DFT results

Formula; Symmetry; Functional; Shear modulus [GPa]; Young's modulus [GPa]; Poisson ratio; Density [g/cm³]; Hydrostatic bulk modulus [GPa]; Universal anisotropy index
BiCu3Se4; Pmn21, no. 31; r2SCAN meta-GGA; 14.5; 40.4; 0.39; 6.37; 63.1; 0.35
Pt6ZnBi; P4/mmm, no. 123; r2SCAN meta-GGA; 56.2; 155; 0.38; 18.6; 206; 0.14
SrZnO2; Pnma; r2SCAN meta-GGA; 54.6; 139; 0.28; 5.59; 103; 0.61
La4GeAsSe2; P2/m, no. 10; r2SCAN+rVV10; 40.6; 102; 0.25; 6.11; 69.0; 1.2